First-principles data

α-aluminum(III) oxide (R3̄c), nickel-for-aluminum substitution (Ni_{Al}), lowest-energy configuration for each charge state by r2SCAN (remark: the supercell may bias an open shell's anisotropy; not checked against measurements) => formation energy sensitivity to equibiaxial tensile strain in the (001) plane for the defect with charge 0, ∂E_form/∂ε -39 meV/%, lowest slope of formation energy vs. tensile strain among defect orientations, uniaxial stress along [100], charge 0 -34 meV/%, dE_f/dε for uniaxial stress ∥ [100] (ε > 0 in tension, q = 0, max. over orientations) 12 meV/%
gaseous RuF3(OH), name: trifluoro(hydroxo)ruthenium by ωB97X-D3(BJ) (remark: a ground state's spin is unsure) => distance from the Ru centre to the nearest ligand F atom 1.836 angstrom, longest center-to-ligand Ru–F distance 1.857 angstrom, Ru–O distance 1.862 angstrom, smallest fluorine–ruthenium–fluorine angle 91 degrees, ∠(F–Ru–F)_max 167 degrees, F-Ru-O bond angle (min.) 89 degrees
gaseous Mo(C2Me2)(CO)4, name: (2-butyne)tetracarbonylmolybdenum by ωB97M-V//ωB97X-D3(BJ) => C 2p character of the added electron's orbital in the geometry-optimised anion 37 %, Mo 4d character of the added electron's orbital in the geometry-optimised anion 35 %, O 2p character of the added electron's orbital in the geometry-optimised anion 15 %, C 2s character of the added electron's orbital in the geometry-optimised anion 5 %, proportion of the additional electron's orbital in the relaxed negative ion not described by the free atoms' occupied shells 5 %, r.m.s. radius of the attached electron's orbital in the geometry-optimised anion 2.2 angstrom
amorphous WO₃ with 4.1 × 10¹⁴ OH/cm² (model of W native oxide), reaction O-H* + HfCp2Me2 → O-Hf(C5H5)Me2* + CpH (HfCp2Me2 = bis(cyclopentadienyl)dimethylhafnium), 1.46 nm² surface unit cell, gas-phase pressure of 10 Pa by transition-state theory on HSE06-D3(BJ)//r2SCAN+rVV10 (remark: r2SCAN+rVV10 missed its lab check on sticking probabilities; a higher saddle may lie on the way; an unconfirmed saddle; one patch of a glass that a learned potential made; with estimated vibrations) => log10 of the surface reaction rate constant relative to the adsorbed state, k in s⁻¹, T = 250 °C 2.7
amorphous InGaZnO₄, O atom (neighbours Ga at 1.84 Å (which has 4 O), Ga at 2.09 Å (5 O), Zn at 2.25 Å (5 O), In at 2.25 Å (6 O)), melt-quench model no. 1, without defects by r2SCAN (remark: not checked against measurements; a learned potential made the glass) => initial-state O 1s core-level shift (CLS) from the mean O binding energy in the defect-free film -0.18 eV
heavily doped Ge (Fd-3m) with As substituting for 1.56% of the host atoms (6.8×10²⁰ cm⁻³), periodic array of neutral dopants, at the undoped r2SCAN lattice, conduction band edge taken at L by r2SCAN (remark: the same calculation in HSE06 missed its lab check) => spin-orbit-induced relative change in m*_opt of the undoped host at equivalent rigid-band electron doping 0.0 %
Si dangling bond with threefold C back-bonding near the nitrided SiO₂/4H-SiC interfaces on the polar c-plane faces, 0.7 Å into the 4H-SiC from interface 1, the Si face, (0001), of 4H-SiC against nitrided SiO2 by r2SCAN (remark: one site in one model; the same calculation in HSE06 failed its lab check) => position of the +1/0 charge transition level relative to the valence-band maximum of 4H-SiC 1.07 eV, position of the 0/-1 charge transition level relative to the valence-band maximum of 4H-SiC 2.44 eV
SrHfO₃ perovskite (2 Sc_Hf + 1 O vacancy per 8 f.u.), unstressed, most stable arrangement identified, Pm space group by PBEsol (remark: not checked against measurements) => lowest zone-center optical phonon frequency of the 39-atom cell without LO-TO splitting 57 cm^-1, highest long-wavelength optical phonon frequency (39-atom cell, no longitudinal-transverse splitting) 804 cm^-1